With HSE06+D3, we obtain for HfSnS4 [C2/c] a volume of 23 Å³/atom.
Calculations on Si2Ta3V3 [R32] with PET-OMat-S (machine-learned potential) yield a bulk modulus of 178 GPa.